| formula | symmetry | case | theory | remark | O QTAIM charge (single atom, 2.7 Å from the defect centre, higher-valued of 2 site types there) [e] | Bader charge of one O atom 2.8 Å from the defect center [e] | Bader charge of one O atom 3.2 Å from the defect center [e] | Bader charge of one O atom 3.6 Å from the defect center [e] | Bader charge of one O atom 3.7 Å from the defect center [e] | Bader charge of one Si atom 3.8 Å from the defect center [e] |
|---|---|---|---|---|---|---|---|---|---|---|
| α-quartz silicon(IV) oxide | P3_221 | silicon–oxygen divacancy, in the q = 0 charge state | DFT-r2SCAN | the pair came apart as it relaxed | -0.83 | -1.61 | -1.61 | -1.61 | -1.61 | 3.21 |